compound  symmetry  case  method  result  experimental value
scheelite-type CaMoO4  I41/a  -  Boltzmann equation in r2SCAN  proportion of κ_L due to wave-like phonon tunnelling at room temperature (Boltzmann equation, r2SCAN) 10.90 %; κ_L anisotropy (max/min) at room temperature from the r²SCAN phonon BTE 1.09; smallest principal value of the lattice thermal conductivity tensor at room temperature from the Boltzmann transport equation with r²SCAN 3.29 W/mK; mean ratio of phonon line width to phonon frequency at room temperature (DFT-BTE, r2SCAN) 2.43 %; mean phonon thermal conductivity at room temperature calculated with the r2SCAN functional 3.49 W/mK  thermal conductivity 3.97 W/(m K) (298 K)
Cu2 Fe5 Li5 O12  #44  -  hybrid DFT (HSE06)  HSE06 I_IR of the most intense line 2151 km/mol per formula unit; volume-normalized sum of all IR mode intensities calculated with HSE06 93.23 km/mol per Å³; HSE06 intensity of the strongest IR band as a share of the total IR intensity 11 %; frequency of the highest optical mode at Γ calculated with the HSE06 hybrid functional, neglecting LO–TO splitting 644 cm⁻¹  -
Bi4 In4 K3  #71  -  r2SCAN+rVV10  bulk modulus B 30 GPa  -
Ba1 Co1 O5 Y2  #44  -  r2SCAN+U  formation energy per atom -3.14 eV/atom  -
Cu1 In1 Mg1 Te3  #20  -  DFT (r2SCAN)  net magnetization 0.00 μB/atom  -
Ag3 Cl1 Se4  #5  (100) facet  DFT (r2SCAN)  surface energy γ 0.12 J/m²  -
InAsS  Pnma  (001) surface  r2SCAN+rVV10  surface energy γ 0.21 J/m²  -
Li5 N3 Ni3  #189  -  DFT (r2SCAN)  volume 11.4 Å³/atom  -
lead cobalt tungstate  #12  -  HSE06, on the structure from r2SCAN+U  electronic contribution to the dielectric constant 6.00  -
Hg1 Mg14 O16 Zn1  #123  temperature: 300, grain: 20  Boltzmann equation in PBEsol  directionally averaged lattice thermal conductivity κ_l at room temperature from the phonon BTE with PBEsol force constants 7.35 W/mK; average phonon linewidth-to-frequency ratio at room temperature from the Boltzmann transport equation with PBEsol 1.84 %; orientation-averaged lattice thermal conductivity κ_lat including grain-boundary scattering (d = 20 nm, T = 300 K, PBEsol-BTE) 3.79 W/mK  -
As2 Ba2 Zn1  #72  -  r2SCAN+rVV10  bulk modulus B 43 GPa  -
AgAsO2  Pna21  -  TASK  computed band-gap energy 2.99 eV  -
La1 Te4 Y2  #63  (130) facet  r2SCAN+rVV10  surface energy γ 0.59 J/m²  -
Ba11Cd8Bi14  C2/m  -  DFT (r2SCAN)  volume 36.9 Å³/atom  -
Ge2 Lu1  #63  -  DFT (r2SCAN)  formation energy per atom -0.59 eV/atom  -
MgZr2O5  Cmcm  -  hybrid DFT (HSE06)  computed band-gap energy 6.10 eV  -